First-principles data

- Ruddlesden-Popper phase Ca₅Hf₄O₁₃, at zero stress: HSE06 on r2SCAN+rVV10 geometries (remark: not checked against measurements) energy relative to 4 perovskite CaHfO3 + 1 rock-salt CaO 192.1 meV per formula unit